| crystal | symmetry | system | functional | remark | K_0 [GPa] |
|---|---|---|---|---|---|
| Li2CdSn | Fm-3m | - | GGA-PBEsol | - | 41 |
| cubic Zr₄AsP₃ | Pm3̄m | - | GGA-PBEsol | - | 143 |
| Ta4Mo3 | P6/mmm | - | HSE | - | 232 |
| Sc4Ag2CuAl | R-3m | - | PET-OMat-S (machine-learned potential) | - | 80 |
| orthorhombic Cs₂Au₂HfSe₄ | C222 | - | GGA-PBEsol | - | 29 |
| Ni2AgAl3 | P3m1 | - | GGA-PBEsol | - | 129 |
| CsK2F3 | P-3m1 | - | GGA-PBEsol | - | 30 |
| trigonal AlSiSb | P3̄m1 | - | MACE-MPA-0 (machine-learned potential) | - | 57 |
| orthorhombic Sc₅Bi | Cmmm | - | GGA-PBEsol | - | 62 |
| orthorhombic W₂IrPt | Pmmm | - | MACE-MPA-0 (machine-learned potential) | - | 345 |
| monoclinic C₃H₃BrN₂O₃ | P2₁/m | - | rVV10 | - | 14 |
| Nb6NiCu | Pm-3 | - | SevenNet-l3i5 (machine-learned potential) | - | 176 |
| ScAu2Zn | Fm-3m | - | PET-MAD-S 1.6 (machine-learned potential) | - | 106 |
| tetragonal LiZn₂AlSe₄ | I4̄ | - | PET-MAD-S 1.6 (machine-learned potential) | - | 50 |
| tetragonal LiMgAsO₄ | I4̄ | - | SevenNet-0 (machine-learned potential) | - | 50 |
| rhombohedral Cs₂Rb₂HgSb₂ | R3̄m | - | r²SCAN | - | 11 |
| tetragonal CrRu₄ | I4/m | - | MACE-MPA-0 (machine-learned potential) | - | 295 |
| tetragonal TaMn₄Al₃ | P4/mmm | - | HSE | doubtful: the cell is unstable against strain in DFT | 91 |
| monoclinic Pt₂Ni₃B₂ | C2/m | - | MACE-MPA-0 (machine-learned potential) | - | 226 |
| orthorhombic V₂Pd₃Au₃ | Fmmm | - | GGA-PBEsol | - | 187 |
| tetragonal Sr₂OPo | P4/nmm | - | GGA-PBEsol | - | 44 |
| trigonal Ti₄W₅ | P3̄m1 | - | GGA-PBEsol | - | 205 |
| 1T-titanium(IV) selenide | - | - | DFT-LDA | - | 50 |
| monoclinic Sr₂AgTl | P2₁/m | same cell size and shape as Sr₂AgAl | PET-OMat-S (machine-learned potential) | doubtful: it relaxed to a cell whose proportions differ from the given one's by over 8% | 31 |